In at the fcc Ir Σ5 (310)[001] symmetric tilt GB (1 solute atom per 0.94 nm²) was studied in DFT-r2SCAN (remark: not checked against measurements), where its free-surface segregation energy from a substitutional site in bulk Ir (negative if bound) (solute left where the cleavage finds it) equals -2.10 eV.